Calculations on CuCrCl3Br (P1) with PET-OMat-S (machine-learned potential) (remark: not the ground state) yield an E_f of -0.86 eV/atom.